DFT results

3C-SiC (F-43m), (110) face, 4.6 Å film with H-terminated surfaces
functional: DFT-LDA
electron affinity χ: 2.8 eV

fcc Co, (111) face, 10.0 Å thick
functional: RPBE
density of states within about 0.2 eV of the Fermi energy: 1.129 states/eV per atom
spin polarization P close to the Fermi level: -74.82 %
highest spin moment of any atom: 1.733 Bohr magnetons

hexagonal ZrMoS4 (P-6m2), W dopant on a Mo site, substituted fraction x = 1/4
functional: rev-vdW-DF2
unit-cell parameter a: 3.355 Å
c-axis length: 12.25 Å
average distance from the dopant site to its 6 nearest neighbors: 2.450 Å
per-atom volume change ΔV/V0: 0.048 %

cubic Li2ZnGe (F-43m), (110) face, 8.6 Å thick
functional: GGA-PBEsol
electron work function: 3.4 eV

sinoite (Si2N2O), (110) face, 14.2 Å thick
functional: PET-OMat-S (machine-learned potential)
surface energy per unit area: 1.9 J m⁻²

β-Si3N4 (P63/m), (0001) surface, 4.4 Å film
functional: revPBE+D3(BJ)
IP: 5.7 eV

monoclinic AlNbO4, (100) face, 5.8 Å thick
functional: GGA-PBEsol
IP: 7.6 eV

orthorhombic TiMoCo (Ima2), Pt dopant on a Co site, substituted fraction x = 1/8
functional: r²SCAN
density of states within about 0.4 eV of the Fermi energy: 0.972 states/eV per atom